Within DFT (LDA), ZrO2:(Sr,Nb) in the polar Pca2₁ phase, on 3.12% and 6.25% of cation sites respectively (cell and ions relaxed to zero stress, single Zr29Nb2SrO64 SQS cell, single-domain state, 1 along the long axis, 3 along P measured from the fluorite phase) (remark: not checked against measurements) is found to have a stiffness coefficient C44 of 84 GPa, a stiffness coefficient C55 of 90 GPa and a stiffness coefficient C66 of 126 GPa.

Within DFT (PBEsol), polar o-ZrO2 with 12.5% of the cations replaced by Sc and 3.12% of the O sites left vacant as compensation ((001)-oriented film, ε = 0% (biaxial), one Zr28Sc4O62 special quasirandom structure, monodomain, x1 along the long cell axis, x3 along P referenced to fluorite) (remark: not checked against measurements) is found to have a stiffness coefficient C44 of 60 GPa, a stiffness coefficient C55 of 56 GPa and a stiffness coefficient C66 of 81 GPa.

Within DFT (LDA), ZrO2:(Ge,Sn) in the polar Pca2₁ phase, on 6.25% and 6.25% of cation sites respectively (cell and ions relaxed to zero stress, single Zr28Ge2Sn2O64 SQS cell, single-domain state, 1 along the long axis, 3 along P measured from the fluorite phase) (remark: not checked against measurements) is found to have a stiffness coefficient C44 of 78 GPa, a stiffness coefficient C55 of 62 GPa and a stiffness coefficient C66 of 106 GPa.

Within DFT (PBEsol), polar o-Hf0.75Zr0.25O2 with 6.25% of the cations replaced by Al and 1.56% of the O sites left vacant as compensation (cell and ions relaxed to zero stress, single Hf23Zr7Al2O63 SQS cell, single-domain state, 1 along the long axis, 3 along P measured from the fluorite phase) (remark: not checked against measurements) is found to have a stiffness coefficient C44 of 68 GPa, a stiffness coefficient C55 of 57 GPa and a stiffness coefficient C66 of 99 GPa.

Pca2_1 ZrO2:(La,Sc) with 6.25% La and 6.25% Sc on the cation sublattice and 3.12% charge-compensating V_O on the O sublattice (cell and ions relaxed to zero stress, single Zr28La2Sc2O62 SQS cell, single-domain state, 1 along the long axis, 3 along P measured from the fluorite phase) was studied in DFT (LDA) (remark: not checked against measurements; a more distorted form of the stress-free polar phase is lower), where its stiffness coefficient C44 equals 72 GPa, its stiffness coefficient C55 equals 68 GPa and its stiffness coefficient C66 equals 97 GPa.

the polar Pca2₁ phase of Hf0.75Zr0.25O2 with 3.12 cat.% Ti (cell and ions relaxed to zero stress, single Hf23Zr8TiO64 SQS cell, single-domain state, 1 along the long axis, 3 along P measured from the fluorite phase) was studied in DFT (LDA) (remark: not checked against measurements), where its stiffness coefficient C44 equals 93 GPa, its stiffness coefficient C55 equals 98 GPa and its stiffness coefficient C66 equals 140 GPa.

HfO2:(Ba,Mo) in the polar Pca2₁ phase, on 3.12% and 3.12% of cation sites respectively (cell and ions relaxed to zero stress, single Hf30BaMoO64 SQS cell, single-domain state, 1 along the long axis, 3 along P measured from the fluorite phase) was studied in DFT (r2SCAN) (remark: not checked against measurements), where its stiffness coefficient C44 equals 88 GPa, its stiffness coefficient C55 equals 76 GPa and its stiffness coefficient C66 equals 118 GPa.

HfO2:(Ca,Mo) in the polar Pca2₁ phase, on 3.12% and 3.12% of cation sites respectively (cell and ions relaxed to zero stress, single Hf30CaMoO64 SQS cell, single-domain state, 1 along the long axis, 3 along P measured from the fluorite phase) was studied in hybrid DFT (HSE06) (remark: not checked against measurements), where its stiffness coefficient C44 equals 93 GPa, its stiffness coefficient C55 equals 79 GPa and its stiffness coefficient C66 equals 124 GPa.